[r²SCAN+rVV10] wurtzite-structure GaN containing 25 at.% calcium and 25 at.% tin relative to total cations, 0 GPa, Ga24Ca12Sn12N48 quasirandom supercell, single configuration, one polar domain (remark: the gap is narrow, which makes responses unsure): e33 (clamped-ion) = -0.65 C m⁻², internal-strain part of the piezoelectric stress constant e33 = 1.92 C m⁻², elastic stiffness coefficient C33, clamped-ion contribution = 324 GPa
[ωB97M-V//r²SCAN+rVV10] SiO2(101) surface (α-cristobalite) bearing 4.9 OH/nm² as single silanols, reaction O-WF5* + AlHMe2 → O-WHF4* + AlMe2F (ligand swap with a co-reactant; following O-H* + WF6 → O-WF5* + HF; the grafted W is bonded to one O of the surface), lateral cell area of 1.63 nm² (remark: not checked against measurements): activation barrier from the adsorbed state = 0.66 eV, energy of the transition state above the separated reactants = -0.65 eV, backward barrier from the adsorbed products = 1.38 eV, overall kinetic barrier for reaction and desorption (largest cumulative climb between any state and a later one) = 1.59 eV
[rev-vdW-DF2] HCl adsorbate on the clean (110) surface of tungsten, non-dissociative adsorption, θ = 0.88 nm⁻² (remark: at best metastable, as a reacted form is lower in r2SCAN+rVV10): d_min(Cl_ads-W_surf) = 2.69 Å
[ωB97X-D3(BJ)] gaseous TiO(OH), name: hydroxooxotitanium: ZPE correction = 0.415 eV
[r2SCAN] F-doped amorphous In-Ga-O (one F_O, In:Ga = 2:1), charge -1, as a fluoride ion, with two electrons trapped near it, with F bonded to Ga at 1.87 Å, In at 2.25 Å (remark: a learned potential made the glass; in a larger cell the conduction band may take its electrons): largest harmonic vibrational wavenumber with only the defect atoms free to move = 433 cm^-1, net Bader charge of that fluorine atom = -0.80 e
[CCSD(T)//ωB97X-D3(BJ)] the gas-phase dissociative ionization e⁻ + NiOBr → NiBr + O⁺ + 2 e⁻ (remark: not checked against measurements): thermodynamic threshold (T = 0 K) = 16.95 eV
[HISS] GaP (gallium(III) phosphide), O incorporated on the P sublattice, spin magnetic moments of 0 and 1 μB in charge states +1 and 0, respectively (remark: this level is far from its measurements; this method missed its lab check): (+1/0) donor level above the valence band = 1.63 eV, (+1/0) donor level below the conduction band = 0.91 eV [experimental value: GaP (F-43m): defect level above the valence band 1.452 eV (for O, deep donor, O0/O+ transition, P site), defect level below the conduction band 0.897 eV (for O, deep donor)]
[transition-state theory on RPBE//r²SCAN+rVV10] GaN(11-20) clean surface, reaction Si (adatom) + Ga (top layer) → Si (top layer) + Ga (adatom) (an adatom's exchange into the top layer), lateral cell area of 1.14 nm² (remark: not checked against measurements; its electronic state is in doubt): log₁₀ of the first-order rate constant for barrier crossing at 700 °C, in s⁻¹ = 8.5, log₁₀ of the first-order rate constant for barrier crossing at 900 °C, in s⁻¹ = 9.3, log₁₀ of the first-order rate constant for barrier crossing at 1100 °C, in s⁻¹ = 9.8
[r2SCAN] non-crystalline In2O3, O atom (of a hydroxyl; neighbours In at 2.15 Å (which has 5 O), In at 2.22 Å (5 O), In at 2.44 Å (6 O); H at 0.967 Å; 0.97 Å from the defect) at interstitial H (charge -1; as a hydroxyl; nearest metals In at 2.5 Å, In at 2.5 Å, In at 2.6 Å, In at 2.8 Å and In at 2.8 Å) (remark: not checked against measurements; a learned potential made the glass; it may ionize in a larger cell; metals trap two of the electrons, and in HSE06 such forms are almost never as stable as charge +1; includes a lasting rearrangement of the glass; without the cell's charged background, about 0.2 eV higher per unit of positive charge; with the core hole its sign may differ): O 1s XPS binding energy shift (initial-state approximation) referenced to the mean of all O sites in the defect-free film = 0.49 eV, initial-state O 1s core-level binding energy shift relative to the same atom in the defect-free structure = 0.20 eV
[rev-vdW-DF2] reaction HBr* + O* → OH* + Br* on Si-terminated Mo3Si(110) (remark: not checked against measurements): ΔE_rxn (species adsorbed separately) = -1.02 eV
[scalar-relativistic r²SCAN] isolated neutral C–V atom pair, lowest state found, a positive value means V is the positive end of the dipole: dipole moment at a separation of 1.4 Å = 5.28 D
[rev-vdW-DF2] SiI3OC(CH3)(CHC(CH3)(O))(a) → SiI2OC(CH3)(CHC(CH3)(O))(a) + I(a) on NiSi2 (111) with Si termination (remark: not checked against measurements; a lower, chelated state may have been missed): ΔE_rxn (species adsorbed separately) = -1.12 eV
[r²SCAN+rVV10] Zn+Si co-substituted rocksalt GaN (cation-site fractions: 25% Zn, 25% Si), no applied stress, one SQS realization with cell contents Ga24Zn12Si12N48 (remark: not checked against measurements): cell length a = 4.178 Å
[HSE06 on r²SCAN geometries] Zr-substituted InGaZnO4 (R3m, 11.1% of the Zn sublattice, 1.4×10²¹ cm⁻³), Ga/Zn layer-ordered crystal, periodic neutral dopants, pristine r2SCAN cell, no SOC (remark: not checked against measurements): dopant-induced energy shift of the lowest-lying state split from the valence-band edge = -0.634 eV, Bloch spectral weight of the lowest level of the split VBM = 8 %, valence band edge shift due to doping (second split component from the bottom) = -0.193 eV, share of the valence-band-edge spectral weight in the second-lowest split level = 56 %
[RPBE//r²SCAN+rVV10] Ru(0001), with a quarter layer of O in hcp hollows (2×2), after adsorbing 4.0 F per nm², reaction F(g) → F(surface), 1.01 nm² cell (remark: r2SCAN+rVV10 missed its lab check): coverage-averaged reaction energy, 0 → this coverage = -3.63 eV
[binary-encounter-Bethe (BEB) theory on Hartree-Fock orbitals with an ωB97M-V threshold] gaseous CF2ClCF2Cl, name: 1,2-dichlorotetrafluoroethane: maximum of the total ionization cross section σ_ion(E) for electron collisions = 11.6 Å²